| compound | symmetry | system | method | result |
|---|---|---|---|---|
| AlPd | P2₁3 | substitutional magnesium impurity at the aluminum site (Mg_Al), 1 in 16 | DFT-PBEsol | lattice constant a 4.861 Å; mean distance from the doped site to its 7 nearest neighbours 2.660 Å; change in volume per atom 0.680 % |
| rutile VO2 | P42/mnm | Cd substituting for V, 1 in 8 | DFT-r2SCAN | lattice constant a 4.639 Å; lattice constant c 2.945 Å; mean distance from the doped site to its 6 nearest neighbours 2.193 Å; change in volume per atom 8.386 % |